| crystal | space group | theory | remark | result |
|---|---|---|---|---|
| BaTeSe2 | P4mm | DFT (LDA) | doubtful: the k-mesh, or the interpolation on it, may be too coarse | average DOS within approximately ±0.2 eV of the Fermi level 0.024 states/eV per atom |
| diiron carbide | I4/mcm, no. 140 | DFT-r2SCAN | doubtful | average volume per atom 9.0 Å3/atom |